Formula  Symmetry  Case  Theory  Remark  Result
Y2Pt4In3  P-3m1  on the lattice of Y2Co4In3  GGA-PBEsol  -  density of states within about 0.2 eV of the Fermi energy 0.387 states/eV per atom
TiTa2C  Cmmm  on the lattice of ZrTa2C  LDA  -  density of states within about 0.2 eV of the Fermi energy 0.703 states/eV per atom; mean Fermi speed 2.868 10⁵ m/s
orthorhombic RuNi4  Immm, orthorhombic  -  r²SCAN  doubtful: the average over energy may be far from the value at the Fermi level itself, and can even change the other way  density of states within about 0.2 eV of the Fermi energy 1.460 states/eV per atom
cubic Hf2Co6C  Fm-3m, cubic  -  PBEsol+SOC  -  density of states within about 0.2 eV of the Fermi energy 0.568 states/eV per atom; largest single-site spin moment (m_max) 0.366 μ_B; highest atom-resolved orbital moment mL in absolute value 0.017 μ_B
cubic Cs2KVBr6  Fm-3m, cubic  -  LDA  doubtful: the average over energy may be far from the value at the Fermi level itself, and can even change the other way  density of states within about 0.2 eV of the Fermi energy 0.769 states/eV per atom
tetragonal Nb2RuCo3Si4  P-4m2, tetragonal  under 15 GPa  GGA-PBEsol  -  density of states within about 0.2 eV of the Fermi energy 0.426 states/eV per atom
orthorhombic ZrNbCN  Pmma, orthorhombic  -  AM05  -  density of states within about 0.2 eV of the Fermi energy 0.241 states/eV per atom
cubic MoCo4Pt  F-43m, cubic  +3% (001) biaxial strain, out-of-plane dimension fixed  LDA  -  density of states within about 0.2 eV of the Fermi energy 1.619 states/eV per atom; spin polarization around the Fermi energy -56.88 %; largest single-site spin moment (m_max) 0.782 μ_B
cubic BaNbO3  -  +1% (111) biaxial strain  r²SCAN  -  density of states within about 0.2 eV of the Fermi energy 0.257 states/eV per atom; strain energy 2.384 meV/atom; mean biaxial stress (tension positive) 3.054 GPa
Co3AgAl4  P3m1  on the lattice of Co3CuAl4  HSE12  -  density of states within about 0.2 eV of the Fermi energy 0.214 states/eV per atom; spin polarization around the Fermi energy 28.44 %; largest single-site spin moment (m_max) 2.064 μ_B
A15 V3Al  -  +1% (001) biaxial strain  r²SCAN  -  density of states within about 0.2 eV of the Fermi energy 1.582 states/eV per atom; mean biaxial stress (tension positive) -0.353 GPa
hexagonal Co3N  P6_322, hexagonal  treated as non-magnetic  LDA  -  density of states within about 0.2 eV of the Fermi energy 1.702 states/eV per atom
trigonal VNb3C2N2  P3m1, trigonal  -  HSE06  -  density of states within about 0.2 eV of the Fermi energy 0.438 states/eV per atom; shear modulus (VRH average) 171.3 GPa; Young's modulus E in the Hill approximation 435.4 GPa; elastic stiffness constant C11 557.3 GPa; elastic stiffness constant C12 212.2 GPa; elastic stiffness constant C13 121.8 GPa
trigonal Na2TiN2  P-3m1, trigonal  -  r²SCAN  -  density of states within about 0.2 eV of the Fermi energy 0.245 states/eV per atom; shear modulus (VRH average) 20.65 GPa; Young's modulus E in the Hill approximation 53.78 GPa; elastic stiffness constant C11 189.6 GPa; elastic stiffness constant C12 49.04 GPa; elastic stiffness constant C13 6.40 GPa
monoclinic Bi2Te3  C2/m, monoclinic  under 1 GPa  rev-vdW-DF2  -  density of states within about 0.2 eV of the Fermi energy 0.075 states/eV per atom
trigonal SrCa3Cu4  P3m1, trigonal  -  r2SCAN+SOC  -  density of states within about 0.2 eV of the Fermi energy 0.519 states/eV per atom
YVO3  Pm-3m  -  GGA-PBEsol  -  density of states within about 0.2 eV of the Fermi energy 0.528 states/eV per atom; spin polarization around the Fermi energy 16.70 %
hexagonal Mg3La3Pt2Ag  P-62m, hexagonal  -  r²SCAN  -  density of states within about 0.2 eV of the Fermi energy 0.718 states/eV per atom
tetragonal Al5SiS4  I4/m, tetragonal  -  HSE06  -  density of states within about 0.2 eV of the Fermi energy 0.209 states/eV per atom
BaCa2Sn  Cmcm  -  r²SCAN  -  density of states within about 0.2 eV of the Fermi energy 0.352 states/eV per atom; shear modulus (VRH average) 12.99 GPa; Young's modulus E in the Hill approximation 32.66 GPa; Hill-averaged Poisson ratio 0.257; longitudinal sound speed in the polycrystalline material 3.377 km/s; polycrystalline transverse sound velocity 1.930 km/s
tetragonal AgCu  P4/mmm, tetragonal  -  LDA  -  density of states within about 0.2 eV of the Fermi energy 0.286 states/eV per atom; mean Fermi speed 10.01 10⁵ m/s
cubic Cr7Ge  Pm-3, cubic  -  r2SCAN+rVV10  -  density of states within about 0.2 eV of the Fermi energy 0.750 states/eV per atom
Ge2Si7C  R3m  -  TASK  -  density of states within about 0.2 eV of the Fermi energy 0.029 states/eV per atom
Ti3C2  R-3m  at 5 GPa  r²SCAN  -  density of states within about 0.2 eV of the Fermi energy 0.484 states/eV per atom
hexagonal CsTaCl3  P6_3/mmc, hexagonal  -  PBEsol+SOC  doubtful: the k-mesh, or the interpolation on it, may be too coarse  density of states within about 0.2 eV of the Fermi energy 0.076 states/eV per atom
Cu2ZnGeSTe3  Cm  +2.4% biaxial strain in the (001) plane  GGA-PBEsol  -  density of states within about 0.2 eV of the Fermi energy 0.074 states/eV per atom; strain energy 5.661 meV/atom; mean biaxial stress (tension positive) 1.547 GPa
rhombohedral Ni2CuIn4  R-3m, rhombohedral  using the Ni2AuIn4 cell parameters  AM05  -  density of states within about 0.2 eV of the Fermi energy 0.516 states/eV per atom
Fe3Ni5  P4/mmm  -  PBEsol+SOC  -  density of states within about 0.2 eV of the Fermi energy 0.799 states/eV per atom; largest single-site spin moment (m_max) 2.618 μ_B; highest atom-resolved orbital moment mL in absolute value 0.054 μ_B
half-Heusler ErNiSb  F-43m, cubic  -1% (110) biaxial strain  GGA-PBEsol  -  density of states within about 0.2 eV of the Fermi energy 2.589 states/eV per atom; mean Fermi speed 0.519 10⁵ m/s; spin polarization around the Fermi energy -92.71 %; largest single-site spin moment (m_max) 2.662 μ_B; strain energy 2.147 meV/atom; mean biaxial stress (tension positive) -1.840 GPa
trigonal In3Ag2Co2Sb3  P3m1, trigonal  -3.6% uniaxial deformation along [1-100], cell otherwise fixed  rVV10  -  density of states within about 0.2 eV of the Fermi energy 0.526 states/eV per atom
tetragonal BaLaFeTaO6  I-4, tetragonal  uniaxial [100] strain of -0.8%  r2SCAN-L  -  density of states within about 0.2 eV of the Fermi energy 0.153 states/eV per atom; spin polarization around the Fermi energy -100 %; largest single-site spin moment (m_max) 3.559 μ_B
trigonal NbTiMoS6  P3m1, trigonal  -  r2SCAN+D3(BJ)  doubtful: the average over energy may be far from the value at the Fermi level itself, and can even change the other way  density of states within about 0.2 eV of the Fermi energy 0.435 states/eV per atom